Computed values

Y in place of Zr paired with a vacancy of O at the 180° domain wall on (010) in polar orthorhombic (Pca21) ZrO2, with the tetragonal pattern kept and the polar layers in register, charge +1, defect at (0, 0, 0) and (0.25, -0.25, 0.25) of the non-polar parent's cell, 3-fold O site, one defect per 54 Å² of wall, wall moving with oxygen staying in its cation tetrahedron by r²SCAN+rVV10 (remark: not checked against measurements) => energy barrier for moving the defect-free domain wall over the same wall area 0.096 eV
N in place of O at the 180° domain wall on (010) in polar orthorhombic (Pca21) Hf0.5Zr0.5O2, with the tetragonal pattern kept and the polar layers in register, cations ordered in planes that alternate along c, charge -1, defect at (0.25, 0.25, 0.25) of the non-polar parent's cell, 4-fold O site, one defect per 53 Å² of wall, wall moving with oxygen staying in its cation tetrahedron by HSE06 on r²SCAN+rVV10 geometries (remark: not checked against measurements) => energy barrier for moving the defect-free domain wall over the same wall area 0.145 eV
Gd substituting for Hf paired with an O vacancy at the 180° domain wall on (010) in polar orthorhombic (Pca2₁) HfO2, with the tetragonal pattern kept and the polar layers in register, charge +1, defect at (0, 0, 0) and (0.25, -0.25, -0.25) of the non-polar parent's cell, 3-fold O site, one defect per 53 Å² of wall, wall moving with oxygen staying in its cation tetrahedron by r²SCAN+rVV10 (remark: not checked against measurements) => energy barrier for moving the defect-free domain wall over the same wall area 0.264 eV
O vacancy at the 180° domain wall on (010) in polar orthorhombic (Pca2₁) ZrO2, with the tetragonal pattern reversed and the polar layers in register, which is locally Pbca, charge +2, defect at (0.25, 0.25, 0.25) of the non-polar parent's cell, 4-fold O site, one defect per 54 Å² of wall, wall moving with oxygen crossing the cation plane by LDA on r²SCAN+rVV10 geometries (remark: not checked against measurements) => energy barrier for moving the defect-free domain wall over the same wall area 0.690 eV
Sc_Al + O_N complex at the (21-30)-plane 180° domain wall in wurtzite AlN, an IDB* with a kink every 2½ cells, whose step moves those kinks, charge +1, defect at (0.333, 0.667, 0) and (-0.333, 0.333, 0) of the non-polar parent's cell, one defect per 123 Å² of wall by r²SCAN on r²SCAN+rVV10 geometries (remark: not checked against measurements) => energy barrier for moving the defect-free domain wall over the same wall area 1.519 eV
proton bound to O at the 180° domain wall on (100) in tetragonal PbTiO3, with a and b clamped to SrTiO3, charge +1, defect at (0.5, 0.5, 0) of the non-polar parent's cell, one defect per 65 Å² of wall, wall moving held flat by r²SCAN on r²SCAN+rVV10 geometries (remark: not checked against measurements) => energy barrier for moving the defect-free domain wall over the same wall area 0.331 eV
O-for-N substitution at the (10-10) 180° domain wall of wurtzite-structure AlN, the zigzag inversion boundary IDB*, at +2% biaxial strain across the polar axis, charge +1, one defect per 93 Å² of wall, wall moving held flat by PBEsol on r²SCAN+rVV10 geometries (remark: not checked against measurements) => energy barrier for moving the defect-free domain wall over the same wall area 2.288 eV
La in place of Zr paired with a vacancy of O at the 180° domain wall on (010) in polar orthorhombic (Pca21) ZrO2, with the tetragonal pattern reversed and the polar layers in register, which is locally Pbca, charge +1, defect at (0, 0, 0) and (-0.25, -0.25, -0.25) of the non-polar parent's cell, 3-fold O site, one defect per 54 Å² of wall, wall moving with oxygen crossing the cation plane by LDA on r²SCAN+rVV10 geometries (remark: not checked against measurements) => energy barrier for moving the defect-free domain wall over the same wall area 0.690 eV
Mg-for-Ga substitution at the (10-10) 180° domain wall of wurtzite-structure GaN, the zigzag inversion boundary IDB*, charge -1, one defect per 197 Å² of wall, wall moving held flat by PBEsol on r²SCAN+rVV10 geometries (remark: not checked against measurements) => energy barrier for moving the defect-free domain wall over the same wall area 6.432 eV
Al substituting for Zr at the 180° domain wall on (100) in ferroelectric orthorhombic (Pca2_1) ZrO2, with the tetragonal pattern reversed and the polar layers in register, charge -1, defect at (0, 0, 0) of the non-polar parent's cell, one defect per 51 Å² of wall, wall moving with oxygen crossing the cation plane by LDA on r²SCAN+rVV10 geometries (remark: not checked against measurements) => energy barrier for moving the defect-free domain wall over the same wall area 0.103 eV
Ga in place of Zn at the 180° domain wall on (11-20) in wurtzite ZnO, the armchair inversion boundary, charge +1, one defect per 116 Å² of wall, wall moving held flat by r²SCAN on r²SCAN+rVV10 geometries (remark: not checked against measurements) => energy barrier for moving the defect-free domain wall over the same wall area 0.966 eV
a vacancy of O at the 180° domain wall on (100) in tetragonal BaTiO3, with a and b clamped to SrTiO3, charge +2, defect at (0.5, 0.5, 0) of the non-polar parent's cell, one defect per 65 Å² of wall, wall moving held flat by r²SCAN+rVV10 (remark: not checked against measurements) => energy barrier for moving the defect-free domain wall over the same wall area 0.296 eV